With DFT (PBEsol), we obtain for AgSnAs (C2) (on the lattice of AuSnAs) a DOS within ~0.2 eV of E_F of 0.236 states/eV per atom. With HSE12s, we obtain for tetragonal Mo₄ZrN₄ (molybdenum zirconium nitride) (#87) a DOS within ~0.2 eV of E_F of 0.337 states/eV per atom. Calculations on tetragonal Ba₂Mo₂CO₅ (#123) with HSE12s yield a DOS within ~0.2 eV of E_F of 0.201 states/eV per atom. Calculations on hexagonal GaNbCN (#187) with rVV10 yield a DOS within ~0.2 eV of E_F of 0.564 states/eV per atom. With HSEsol, we obtain for trigonal intermetallic SrCa₃Cu₄ (#156) (-1% uniaxial strain along [1-100]) a DOS within ~0.2 eV of E_F of 0.439 states/eV per atom. With r2SCAN meta-GGA, we obtain for tetragonal intermetallic LaPtAuAl₂ (#129) a DOS within ~0.2 eV of E_F of 0.568 states/eV per atom. Calculations on Mn3Pd4In (I4/mmm) (at 4 GPa) with BEEF-vdW (remark: not the ground state; doubtful: it relaxed to a cell whose proportions differ from the given one's by over 8%) yield a DOS within ~0.2 eV of E_F of 0.457 states/eV per atom, a spin polarization near the Fermi level of -28.52 % and a maximum local spin moment of 4.042 μ_B. Calculations on Ca2Ir4ZnSn3 (P-4m2) with BLYP yield a DOS within ~0.2 eV of E_F of 0.409 states/eV per atom. With DFT (PBEsol), we obtain for tetragonal ScSnO (scandium tin oxide) (#129) a DOS within ~0.2 eV of E_F of 0.258 states/eV per atom. With PBEsol+SOC, we obtain for FeIn4 (Im-3m) a DOS within ~0.2 eV of E_F of 0.964 states/eV per atom. With HSE06 hybrid DFT, we obtain for trigonal MgLuNi₂P₂ (magnesium lutetium nickel phosphide) (#164) a DOS within ~0.2 eV of E_F of 0.221 states/eV per atom. Calculations on rhombohedral intermetallic Pt₄Cu₃ (#146) with r²SCAN-L yield a DOS within ~0.2 eV of E_F of 0.798 states/eV per atom. With DFT (PBEsol), we obtain for hexagonal intermetallic YNi₂Cd (#194) a DOS within ~0.2 eV of E_F of 0.565 states/eV per atom. With r2SCAN meta-GGA, we obtain for rhombohedral CaPuO₄ (calcium plutonium oxide) (#166) (remark: doubtful) a DOS within ~0.2 eV of E_F of 0.535 states/eV per atom and a spin polarization near the Fermi level of 100 %. Calculations on Ti4Co3Ni (Amm2) with DFT (PBEsol) yield a DOS within ~0.2 eV of E_F of 0.803 states/eV per atom. With DFT (PBEsol), we obtain for trigonal intermetallic NiPd₃InSn (#156) a DOS within ~0.2 eV of E_F of 0.472 states/eV per atom.